Simulation summary

Within HSE, vanadium replacing Zr in m-ZrO2 (μ_tot(q = 0) = 1 μB, μ_tot(q = -1) = 2 μB) (remark: the host also self-traps holes; such values missed their lab check) is found to have a full width at half maximum of the emission band at 0 K for hole capture at charge -1 of 0.47 eV.
a freestanding (111)-oriented film of R3-phase HfO2 (5 cation layers thick) (indexed on a 5.1 × 5.1 × 5.1 Å cell, with 2 × (O replaced by 2 F) on each face per 44 Å² cell, faces named by its polarization as cut) was studied in LDA on r²SCAN+rVV10 geometries (remark: not checked against measurements; the film left that phase as it relaxed, and what it became depends on the search; rough, as the bare film leaves this phase), where its total-energy change per oxygen atom of the bare film replaced by 2 F, with uptake of HF and release of H2O (exothermic if negative) equals -2.173 eV.
NiCl* → Ni* + Cl* on Si-terminated NiSi2(111) with 15.6 Ni/nm² preadsorbed (surface cell area 1.15 nm²) was studied in optB88-vdW//rev-vdW-DF2 (remark: this method puts whole depositions too far uphill), where its reaction energy relative to isolated adsorbed species, without coadsorbate interactions equals 0.62 eV.
Within r²SCAN, an O atom (bonded to 4 In; 2.79 Å from the defect) at interstitial H (charge -1; as H on metal; nearest metals In at 2.0 Å, In at 2.1 Å, In at 2.4 Å, In at 2.8 Å and In at 3.3 Å) in a-In2O3 (remark: such values missed their lab check; a learned potential made the glass; usually not the lowest form at this charge) is found to have a ¹⁷O quadrupolar coupling constant C_Q of 1.47 MHz and a η (EFG) of 0.45.
Within r²SCAN-D4//ωB97X-D3(BJ), the gas-phase silylation MoH2(EtCp)2 + SiH4 → MoH(EtCp)2(SiH3) + H2 (remark: not checked against measurements) is found to have a ΔH of reaction at 298 K of -26.2 kJ mol⁻¹.
The (W_{Hf}–Y_{Zr}) defect complex in ordered Hf0.5Zr0.5O2 (space group No. 7) (polar orthorhombic phase, Hf and Zr in alternate (001) planes, charge -1, spin 1, about C1 symmetry, nucleus: Zr with 7 O at 2.04 to 2.25 Å, 3.44 Å from the atom with the most spin) was studied in HSE (remark: not checked against measurements), where its ⁹¹Zr nuclear quadrupole coupling constant (NQCC) equals 17.0 MHz and its quadrupole asymmetry parameter equals 0.82.
Within HSE06-D3(BJ)//r²SCAN+rVV10, the etch step (*O)2SiF2 + HF(g) + H2O(g) → (*O)SiF3 + *OH + H2O(g) (HF breaking the Si-O back bond, with H2O as the proton's relay; once the site has reacted with 1 HF) on α-cristobalite SiO2(101) with 4.9 NH2 per nm² (1.63 nm² cell) (remark: r2SCAN+rVV10 missed its lab check on barriers; the surface is metastable, as it has a lower form) is found to have an activation energy from the adsorbed state of 1.36 eV, a relative TS energy (separated reactants = 0) of 0.10 eV and a reverse barrier from the adsorbed products of 0.87 eV.
An O atom (bonded to 3 Ga; 3.20 Å from the defect) at interstitial H (charge +1; as a hydroxyl; nearest metals Ga at 2.4 Å, Ga at 2.5 Å, Ga at 2.9 Å, Ga at 3.0 Å and Ga at 3.0 Å) in Ga-Zn-O in the amorphous phase (Ga:Zn at. ratio 5:1) was studied in LAK on r²SCAN geometries (remark: such values missed their lab check; a learned potential made the glass), where its ¹⁷O quadrupolar coupling constant C_Q equals 5.53 MHz.
a shorted parallel-plate capacitor made of (0001)-oriented WZ AlN and (111)-oriented, titanium-terminated TiN electrodes (8 cation planes thick, rock-salt TiN strained to fit the film, abrupt single-domain model, with 2/3 N added for each outermost cation at its top interface, polarized toward the top interface) was studied in RPBE on r²SCAN+rVV10 geometries (remark: not checked against measurements; sensitive to spin in the reference capacitor), where its change in conduction band offset at the top electrode relative to the stoichiometric interface equals 0.45 eV.
the reaction MoF5* → MoF4* + F* on Mo/Si-terminated tetragonal MoSi2(110) was studied in harmonic transition-state theory on RPBE//rev-vdW-DF2 (remark: it probably has a faster way to split), where its base-10 logarithm of the forward reaction rate constant in s⁻¹ at 200 °C equals 9.6, its base-10 logarithm of the forward reaction rate constant in s⁻¹ at 300 °C equals 10.3, its base-10 logarithm of the forward reaction rate constant in s⁻¹ at 400 °C equals 10.8, its log10 of the backward rate constant in site⁻¹ s⁻¹ at 300 °C and unit coverages equals 4.1 and its reactive sticking coefficient at 300 °C (log10) equals 0.0.
Fe_{In} in ZB InP (charge -1, spin 2, about D2d symmetry, nucleus: P with 4 In at 2.56 to 2.57 Å, 6.42 Å from the atom with the most spin, mean of 8 alike) was studied in DD-PBE0 on HSE06 geometries (remark: the isotropic part lacks core polarization), where its A_iso(³¹P) equals 4.62 MHz and its axial hyperfine parameter b of phosphorus-31 (with A∥ = a + 2b) equals 0.66 MHz.
Within HSE, Fe_{Mo} in 2H-MoSe2 (remark: this method missed its lab check) is found to have a highest stable charge state of 0.00 e.
Within HSE, an As dangling bond (backed by one As, one Ga and one In) with added Br near the interface of Al2O3 on As-terminated In0.5Ga0.5As(001) (0.9 Å beneath the top (001) surface of In0.5Ga0.5As, As-terminated, in contact with Al2O3, interface 1) (remark: one site in one model; shallow levels aren't counted; a lower structure may be missing; the passivant also bonds to other atoms) is found to have a thermodynamically stable charge state for all Fermi levels in the In0.5Ga0.5As gap of 0.00 e.
Within RPBE on r²SCAN geometries, Co_{Al} in NbAl3 (space group No. 139) (energetically preferred site among the inequivalent ones) (remark: not checked against measurements) is found to have a solution energy of Co relative to bulk Co and bulk Al of 1.02 eV.
the reaction Mo(cyclo[CCHCHCHCH])CpCl2* → MoCpCl2* + cyclo[CCHCHCHCH]* on Mo(110) was studied in harmonic transition-state theory on optB88-vdW//rev-vdW-DF2 (remark: the same calculation in rev-vdW-DF2 missed its lab check on barriers; an adsorbate's ring lies on the surface, and has nearly left its metal), where its base-10 logarithm of the forward reaction rate constant in s⁻¹ at 200 °C equals 2.0, its base-10 logarithm of the forward reaction rate constant in s⁻¹ at 300 °C equals 3.9 and its base-10 logarithm of the forward reaction rate constant in s⁻¹ at 400 °C equals 5.2.
Within r²SCAN with a full core hole, an O atom (neighbours Ga at 1.90 Å (which has 4 O), Zn at 2.00 Å (4 O), Zn at 2.08 Å (4 O), In at 2.45 Å (6 O), Zn at 2.50 Å (5 O)) in amorphous oxide with a metal composition of In:Ga:Zn = 2:1:3 (pristine, quenched model 4, 1 eV broadening, energies calibrated against the measured ZnO peak) (remark: such values missed their lab check; a learned potential made the glass) is found to have an oxygen K-edge photoabsorption onset (defined by σ reaching 0.25 Mb) of 532.40 eV, an O K-edge absorption centroid position in the 528–548 eV window of 538.11 eV, an O K-edge XANES peak energy (peak 1 of 2) of 534.8 eV and an O K-edge XAS peak position (peak 2 of 2) of 537.2 eV.
Within transition-state theory with Eckart tunneling on PW6B95-D3(BJ)//ωB97X-D3(BJ), the gas-phase reaction SiCl(CH3)3 + HI → SiClI(CH3)2 + CH4 (remark: the same calculation in ωB97M-V missed its lab check on rates) is found to have a log10(k∞/cm³ molecule⁻¹ s⁻¹) at 100 °C of -33.2, a log10(k∞/cm³ molecule⁻¹ s⁻¹) at 200 °C of -29.1, a log10(k∞/cm³ molecule⁻¹ s⁻¹) at 300 °C of -26.3 and a log10(k∞/cm³ molecule⁻¹ s⁻¹) at 400 °C of -24.4.
a single Ta adatom at an A step (with a square microfacet) of Ni(111) was studied in transition-state theory on RPBE (remark: the same calculation in r2SCAN+rVV10 missed its lab check on barriers; the adatom is metastable, as it's lower once it enters or rearranges the surface), where its terrace diffusion hop rate per path at 25 °C equals 7.6e+10 s⁻¹.
Within optB88-vdW//rev-vdW-DF2, the surface reaction C2H2(ads) → 2 CH(ads) on Al/Co-terminated CoAl(110) with 4.4 CO per nm² coadsorbed (surface cell area 0.91 nm²) (remark: not checked against measurements) is found to have a reaction energy relative to isolated adsorbed species, without coadsorbate interactions of 0.75 eV.
a regular Si-N bond near the interface of Si3N4 on Si(001) (1.8 Å into the amorphous Si3N4 from interface 1, total charge 0, reaction: among the atoms of Si-N + H2O, a step that breaks Si-N and O-H and forms Si-O and N-H) was studied in RPBE (remark: one path at one site in one model; not checked against measurements), where its energy of the final state relative to the initial state equals -0.12 eV.
Within binary-encounter-Bethe (BEB) theory on G0W0 levels//ωB97X-D3(BJ), gaseous MgCl(OH) (name: chloro(hydroxo)magnesium) (remark: not checked against measurements) is found to have a ⟨σ_ion v⟩ for Maxwellian electrons at kT_e = 2 eV of 1.9e-16 m³/s, a ⟨σ_ion v⟩ for Maxwellian electrons at kT_e = 3 eV of 1.8e-15 m³/s, a ⟨σ_ion v⟩ for Maxwellian electrons at kT_e = 5 eV of 1.2e-14 m³/s and a ⟨σ_ion v⟩ for Maxwellian electrons at kT_e = 10 eV of 6.1e-14 m³/s.
Within RPBE//rev-vdW-DF2, the reaction Ir(MeCp)(cod)* → Ir(cyclo[CCH2CH2CHCHCH2CH2CH])(MeCp)* + H* on Ir(111) precovered with 5.6 CO per nm² (1.61 nm² cell, cod: 1,5-cyclooctadiene) (remark: any barrier to entering the layer is left out) is found to have an Ea,app (from the gas-phase reactant) of 2.42 eV.
wurtzite Al0.75Sc0.25N with Si on 6.25% of the cation sites and compensating vacancies on 2.08% of the cation sites ((0001) film at -3% biaxial strain, one quasi-random Al32Sc12Si3N48 cell, uniform polarization reversal through the layered hexagonal structure) was studied in r²SCAN+rVV10 (remark: not checked against measurements), where its polarisation switching barrier equals 492.9 meV per formula unit, its energy difference between the reversed and initial states at fixed dopant positions equals -2.2 meV per formula unit and its Ps = ΔP/2 along the c axis equals 132.7 μC/cm2.
Within transition-state theory on r²SCAN+rVV10, the reaction Sr-O + H2 → Sr-H + H-O of one molecule with one Sr-O bond in SrTiO3 (amorphous) (a single bond of length 2.54 Å selected for low TS energy, target Sr bound to 7 O, departing O bound to 1 Ti plus 3 Sr at 100°, 104° and 146° from the bond) (remark: not checked against measurements; a learned potential made the glass; other bonds change too; reducing the cations instead may be far more favourable; includes the molecule's move from another atom, where it may react more easily; the attacked bond doesn't fully break; no tunnelling or back reaction) is found to have a log10 of the attempt frequency in s⁻¹ at 25 °C, including the zero-point energy factor of 13.8, a log10 of the attempt frequency in s⁻¹ at 400 °C, including the zero-point energy factor of 13.1 and a log10 of the attempt frequency in s⁻¹ at 900 °C, including the zero-point energy factor of 12.8.